{"compound": "TiI4 adsorbed on OH-terminated amorphous HfO2 (6.7 OH nm⁻²)", "system": "adsorbed without dissociation, 0.84/nm²", "method": "HSE06-D3//r2SCAN+rVV10", "remark": "not checked against measurements; one small patch, and a learned potential made the glass", "E_ads (negative for stable adsorption) [eV]": -2.72}
{"compound": "low-density a-InGaZnO4 model with ρ = 5.53 g·cm⁻³", "system": "In atom (neighbours O at 2.07, 2.10, 2.13, 2.21 and 2.23 Å; nearest metal Ga at 3.09 Å), defect-free, melt-quenched sample 4", "method": "LAK ΔSCF on r2SCAN geometries", "remark": "not checked against measurements; a learned potential made the glass", "core-electron binding energy shift ΔCEBE of In 3d from the In mean in the defect-free film [eV]": -0.07}
{"compound": "amorphous oxide with a metal composition of In:Ga:Zn = 4:1:1", "system": "Ga atom (bonded to 6 O; 3.25 Å from the defect) at interstitial H (charge -1; as H on metal; nearest metals In at 1.7 Å, In at 2.1 Å, In at 3.1 Å, Ga at 3.2 Å and Ga at 3.4 Å)", "method": "r2SCAN", "remark": "such values missed their lab check; a learned potential made the glass; usually not the lowest form at this charge; the sign means little, as η is near 1", "⁷¹Ga C_Q [MHz]": -11.4, "electric field gradient asymmetry parameter": 0.90}
{"compound": "clean α-Al2O3(0001)", "system": "I atom (bonded to Hf, and to Al of the surface; one of 3 alike) of intact adsorbed HfI4, at a coverage of 0.73/nm²", "method": "r2SCAN ΔSCF on r2SCAN+rVV10 geometries", "remark": "its lab check passed, but had no case like this; at best metastable, as a reacted form is lower", "I 3d5/2 XPS peak position on a binding-energy scale zeroed at the adsorbate-free surface's vacuum level and calibrated with one measured line [eV]": 624.92}
{"compound": "atomically flat, clean C40 NbSi2 (10-10) surface with Nb termination", "system": "cut leaving the top layer 0.66 Å over a (Si) layer, smallest surface repeat unit", "method": "r2SCAN", "top-layer relaxation (negative inward) [%]": -24.4}
{"compound": "the gas-phase reaction CHCCHCCCHCHO → CHCCHCCCH + HCO", "method": "optB88-vdW//PBE0-D3(BJ)", "remark": "not checked against measurements", "reaction enthalpy at 298 K [kJ mol⁻¹]": 331.3}
{"compound": "LaF3 (0001)", "system": "reaction La(CH3)2* + F* + Al(CH3)3(g) → La(CH3)3* + AlF(CH3)2(g) at a top La atom (originally bonded to 9 F), simulation cell with a 1.33 nm² cross-section parallel to the surface", "method": "RPBE//r2SCAN+rVV10", "remark": "not checked against measurements", "reaction energy for uptake of the ligand [eV]": 1.46}
{"compound": "N-adsorbed hcp Ru(10-11) surface with one N adatom per surface cell", "system": "termination whose next layer down is at a depth of 0.34 Å, surface supercell area 105 Å²", "method": "LAK + Boltzmann transport", "remark": "the same calculation in r2SCAN missed its lab check", "fraction of drift momentum lost in surface scattering, 1 - p (0 if specular)": 0.678, "Δρ·d per surface, thick-film limit, averaged over current directions [μΩ cm nm]": 6.10, "Δρ·d per surface, thick-film limit, I ∥ [1-210] [μΩ cm nm]": 5.58, "Δρ·d per surface, thick-film limit, I ∥ [10-1-2] [μΩ cm nm]": 6.61, "diffuse scattering cross section per defect [Å²]": 16.1, "added resistivity × thickness versus the clean surface, scaled to one defect per nm² [μΩ cm nm]": 1.45}
{"compound": "Mo monomer on a monolayer of Pt strained pseudomorphically to W(110)", "method": "transition-state theory on RPBE with r2SCAN+rVV10's prefactor", "remark": "not checked against measurements; functionals disagree on its spin; the added element's arrangement is assumed; the prefactor is assumed, and may be tenfold off", "exchange frequency per pathway with a surface atom at 25 °C [s⁻¹]": 0.25, "exchange frequency per pathway with a surface atom at 100 °C [s⁻¹]": 120, "exchange frequency per pathway with a surface atom at 250 °C [s⁻¹]": 130000, "exchange frequency per pathway with a surface atom at 400 °C [s⁻¹]": 6.4e+06}
{"compound": "parallel bilayer of SnS2 on GaS with its upper layer shifted 5/6 of the cell's long diagonal from AbbA AbC stacking", "system": "sites lettered from the bottom, anions in capitals, strained to a common lattice, AbbA BcA is at 1/3", "method": "r2SCAN+rVV10", "remark": "not checked against measurements", "energy measured from the AbbA BcA stacking sequence [meV per unit cell]": 42.83, "vertical separation between the closest atomic planes of neighboring layers [angstrom]": 3.519, "ΔV (top vacuum − bottom vacuum) [mV]": -13.7}
{"compound": "the gas-phase dissociative ionization e⁻ + BH2(NH2) → BH(NH2)⁺ + H + 2 e⁻", "method": "B2GP-PLYP-D3(BJ)//ωB97X-D3(BJ)", "remark": "not checked against measurements", "thermodynamic threshold energy at 0 K [eV]": 11.33}
{"compound": "diamond cubic Si", "space_group": "Fd-3m", "system": "interstitial C, charge +1, C2v symmetry, local vibrational mode: the highest of 2, mainly a stretch of Si-C", "method": "r2SCAN", "harmonic vibrational frequency shift on substituting ¹³C for the defect's ¹²C [cm-1]": -25.1, "harmonic frequency shift on substituting ³⁰Si for ²⁸Si at a neighboring site 1.77 Å from the defect C atom [cm-1]": -7.5}